According to r2SCAN and r2SCAN+rVV10, Sr<sub>2</sub>LaInTe<sub>4</sub> (space group P2/m, monoclinic) has a static dielectric constant of 15.9.
According to r2SCAN+U and HSE06, La2Mn2O7 (space group Fd-3m) has a static dielectric constant of 23.7.
According to r2SCAN+U and HSE06, Cr<sub>4</sub>V<sub>2</sub>O<sub>9</sub> (space group P-3c1, trigonal) has a static dielectric constant of 12.7.
At the r2SCAN+U and HSE06 level, Ba<sub>6</sub>Y<sub>2</sub>Fe<sub>4</sub>O<sub>15</sub> (space group P2/c, monoclinic) shows a static dielectric constant of 18.4.
At the r2SCAN meta-GGA level, Sr<sub>2</sub>H<sub>3</sub>I (space group P-3m1, trigonal) shows a static dielectric constant of 11.2.
At the PBEsol+U level, Sr7CaRh2O12 (space group R32) shows a static dielectric constant of 16.7.
At the r2SCAN+U and HSE06 level, CoSi(BO<sub>3</sub>)<sub>2</sub> (space group R-3, rhombohedral) shows a static dielectric constant of 8.3.
According to r2SCAN meta-GGA, half-Heusler ZrRhSb has a static dielectric constant of 21.7.